Within MACE-MPA-0 (machine-learned potential), MgSiO3 (space group C2/m) (-1% biaxial strain in the (001) plane) is found to have an E_strained − E_unstrained of 1.505 meV/atom and a direction-averaged in-plane stress σip (positive for tension) of -2.650 GPa.

Ge3Si (space group R3m) (-2.4% biaxial strain in the (11-20) plane) was studied in Tersoff (force field), where its E_strained − E_unstrained equals 15.26 meV/atom and its direction-averaged in-plane stress σip (positive for tension) equals -4.823 GPa.

Within PET-OMAD-S+D3(BJ) (machine-learned potential), Ga2B3P5 (space group Imm2) (-1.2% uniaxial strain along [001]) is found to have an E_strained − E_unstrained of 1.109 meV/atom and a stress along the uniaxial loading direction (positive for tension) of -2.093 GPa.

Within PET-OMat-S (machine-learned potential), TiO2 (space group Pnma) (+3% biaxial strain in the (001) plane, other dimensions held) is found to have an E_strained − E_unstrained of 20.63 meV/atom and a direction-averaged in-plane stress σip (positive for tension) of 6.590 GPa.

rhombohedral C2 Ge1 Si1 (space group R3m, #160) (+1% biaxial strain in the (11-20) plane, other dimensions held) was studied in PET-OMAD-S (machine-learned potential), where its E_strained − E_unstrained equals 3.403 meV/atom and its direction-averaged in-plane stress σip (positive for tension) equals 4.845 GPa.

orthorhombic Si4 Ti2 V1 W1 (space group Pmm2, #25) (-2.25% biaxial strain in the (001) plane) was studied in SevenNet-l3i5 (machine-learned potential) (remark: doubtful: it relaxed to a cell whose proportions differ from the given one's by over 8%), where its E_strained − E_unstrained equals 13.05 meV/atom and its direction-averaged in-plane stress σip (positive for tension) equals -6.413 GPa.

Within DFT-PBEsol, perovskite MgGeO3 (space group Pnma, #62) (+3% uniaxial strain along [001], other dimensions held) is found to have an E_strained − E_unstrained of 8.101 meV/atom and a stress along the uniaxial loading direction (positive for tension) of 9.600 GPa.

Within TPSS, rhombohedral Pb2 S1 Se1 (space group R-3m, #166) (+1.5% biaxial strain in the (0001) plane) is found to have an E_strained − E_unstrained of 2.779 meV/atom and a direction-averaged in-plane stress σip (positive for tension) of 1.053 GPa.

monoclinic Al2 Br1 Cl2 P1 (space group P2/m, #10) (+4.5% shear strain between [001] and [010]) was studied in PET-OMat-S+D3(BJ) (machine-learned potential), where its E_strained − E_unstrained equals 1.420 meV/atom and its shear stress τ equals 0.363 GPa.

monoclinic Al1 Ga1 In4 P6 (space group Pm, #6) (+3% uniaxial strain along [100]) was studied in DFT-PBE, where its E_strained − E_unstrained equals 6.384 meV/atom and its stress along the uniaxial loading direction (positive for tension) equals 2.825 GPa.

TiVC2 (space group R-3m) (-3% biaxial strain in the (11-20) plane, other dimensions held) was studied in GFN1-xTB (tight binding), where its E_strained − E_unstrained equals 29.81 meV/atom and its direction-averaged in-plane stress σip (positive for tension) equals -19.05 GPa.

monoclinic Bi1 Mn2 O7 V1 (space group Cm, #8) (+2% biaxial strain in the (001) plane, other dimensions held) was studied in MACE-MPA-0 (machine-learned potential), where its E_strained − E_unstrained equals 7.708 meV/atom and its direction-averaged in-plane stress σip (positive for tension) equals 4.574 GPa.

A sheet of MoReSe4 (-0.8% uniaxial strain in its plane, at right angles to a shortest lattice vector) was studied in SevenNet-0 (machine-learned potential), where its E_strained − E_unstrained equals 0.329 meV/atom and its uniaxial stress (tension positive) equals -0.399 N/m.

Within SevenNet-l3i5 (machine-learned potential), HfRh3 (space group Pm-3m) (-3.6% biaxial strain in the (001) plane) is found to have an E_strained − E_unstrained of 33.30 meV/atom and a direction-averaged in-plane stress σip (positive for tension) of -10.35 GPa.

Within SevenNet-l3i5 (machine-learned potential), tetragonal Ni1 O1 (space group P42/mmc, #131) (-1% uniaxial strain along [100]) is found to have an E_strained − E_unstrained of 0.403 meV/atom and a stress along the uniaxial loading direction (positive for tension) of -1.098 GPa.

Within SevenNet-0 (machine-learned potential), orthorhombic Hf1 Mg1 O5 Ti1 (space group Amm2, #38) (-3% biaxial strain in the (100) plane) is found to have an E_strained − E_unstrained of 23.43 meV/atom and a direction-averaged in-plane stress σip (positive for tension) of -10.25 GPa.

Within LAK, orthorhombic Ge2 Pb1 Si1 (space group Pmm2, #25) (+4.5% uniaxial strain along [100]) is found to have an E_strained − E_unstrained of 14.85 meV/atom and a stress along the uniaxial loading direction (positive for tension) of 3.712 GPa.

Within PET-OMAD-S (machine-learned potential), A15 V3Ge (space group Pm-3n) (+3% uniaxial strain along [111], other dimensions held) is found to have an E_strained − E_unstrained of 8.972 meV/atom and a stress along the uniaxial loading direction (positive for tension) of 7.214 GPa.

Within PET-OMAD-S (machine-learned potential), orthorhombic Cd1 O6 Zn5 (space group Pmm2, #25) (+2.4% biaxial strain in the (001) plane, other dimensions held) is found to have an E_strained − E_unstrained of 11.96 meV/atom and a direction-averaged in-plane stress σip (positive for tension) of 6.143 GPa.

Within MACE-MPA-0 (machine-learned potential), orthorhombic Ge1 Si3 W2 (space group Amm2, #38) (-1.5% biaxial strain in the (001) plane) is found to have an E_strained − E_unstrained of 12.15 meV/atom and a direction-averaged in-plane stress σip (positive for tension) of -9.578 GPa.

Within DFT-PBEsol, KBi2 (space group Fd-3m) (+1.2% biaxial strain in the (001) plane) (remark: doubtful: the k-mesh, or the interpolation on it, may be too coarse) is found to have an E_strained − E_unstrained of -0.136 meV/atom and a direction-averaged in-plane stress σip (positive for tension) of 0.110 GPa.

Within MACE-MPA-0 (machine-learned potential), orthorhombic Hf1 O6 Sr2 Ti1 (space group Amm2, #38) (+3% biaxial strain in the (100) plane) is found to have an E_strained − E_unstrained of 15.71 meV/atom and a direction-averaged in-plane stress σip (positive for tension) of 5.653 GPa.

rhombohedral N3 Nb1 Ta2 (space group R32, #155) (+0.8% biaxial strain in the (10-10) plane) was studied in DFT-PBEsol, where its E_strained − E_unstrained equals 3.192 meV/atom and its direction-averaged in-plane stress σip (positive for tension) equals 6.130 GPa.

In1 Sb1 (+1% biaxial strain in the (111) plane) was studied in PET-OMat-S (machine-learned potential), where its E_strained − E_unstrained equals 1.616 meV/atom and its direction-averaged in-plane stress σip (positive for tension) equals 0.685 GPa.